Within DFT (LDA), a two-dimensional (2D) nanosheet of In$_{4}$SSe$_{3}$ in Pm (1L) (remark: doubtful) is found to have an ionization potential of 6.1 eV.
Within DFT-PBEsol, AlGa$_{2}$LaMg in I-4m2 is found to have a density of states N(E) averaged over approximately E$_{F}$ ± 0.2 eV of 0.487 states/eV per atom, a Hill-averaged shear modulus G$_{H}$ of 43.47 GPa, an E$_{Hill}$ of 107.9 GPa, an elastic tensor component C$_{11}$ of 121.5 GPa, an elastic tensor component C$_{12}$ of 42.65 GPa and an elastic tensor component C$_{13}$ of 46.11 GPa.
Within DFT-HSE06, silver bismuth tungstate (AgBiW$_{2}$O$_{8}$) in C2/m is found to have an atomic volume of 14 Å³/atom.
Nb3VMo2Si4 in Amm2 was studied in HISS, where its atomic volume equals 15 Å³/atom.